First-principles data

DFT-LDA gives a neutral Mg-on-Pt antisite (next to 4 Mo and 8 Pt) in MgMoPt6 (space group P4/mmm) (32-atom cell) a near-Fermi-level density of states (DOS, window half-width ≈ 0.4 eV) of 0.600 states/eV per atom.

N12 predicts that the neutral point defect V_Hf in Sc4HfNi5 (space group P4/mmm) (cell size N_atoms = 40) has a near-Fermi-level density of states (DOS, window half-width ≈ 0.4 eV) of 0.746 states/eV per atom.

DFT (PBEsol) gives the neutral point defect Li_i in ordered Ge2.5Si2.5C (space group P1) (cell size N_atoms = 48) a near-Fermi-level density of states (DOS, window half-width ≈ 0.4 eV) of 0.172 states/eV per atom.

HISS predicts that the point defect Li_Al in L12 titanium trialuminide (sublattice concentration 1/24) has a near-Fermi-level density of states (DOS, window half-width ≈ 0.4 eV) of 0.380 states/eV per atom.

revTPSS predicts that the point defect In_Ge (next to 1 Ge and 3 Sn) in Sn5Ge5Si2 (space group Pm) (sublattice concentration 1/10) has a near-Fermi-level density of states (DOS, window half-width ≈ 0.4 eV) of 0.160 states/eV per atom.

DFT-LDA predicts that the point defect W_Hf in MgHf2Ni9 (space group P4/mmm) (sublattice concentration 1/8) has a near-Fermi-level density of states (DOS, window half-width ≈ 0.4 eV) of 0.853 states/eV per atom, a spin polarisation near the Fermi level of -2.42 %, a net magnetic moment of the simulation cell (spin only) of 0.491 μ_B and a maximum site-projected spin moment of 0.048 μ_B.

HSE06 hybrid DFT predicts that Cu substituting for Pd (site 1 of 4) in CrPd9Ag2 (space group P4/mmm) (1 in 18) (remark: not the ground state) has a near-Fermi-level density of states (DOS, window half-width ≈ 0.4 eV) of 0.516 states/eV per atom, a spin polarisation near the Fermi level of 45.28 %, a net magnetic moment of the simulation cell (spin only) of 3.856 μ_B and a maximum site-projected spin moment of 3.571 μ_B.

r2SCAN meta-GGA predicts that the neutral point defect As_Cu in CaCuAs (space group I41md) (cell size N_atoms = 30) has a near-Fermi-level density of states (DOS, window half-width ≈ 0.4 eV) of 0.203 states/eV per atom.